HfO30V11 (space group #6) by r2SCAN+U => formation energy -2.33 eV/atom
Hf15N16 (space group P-3m1) by r2SCAN+rVV10 => formation energy -1.96 eV/atom
CaHg2Te4Zn (space group #121) by r2SCAN+rVV10 => formation energy -0.58 eV/atom
O84PbS12Te23 (space group #1) by r2SCAN+rVV10 => formation energy -1.26 eV/atom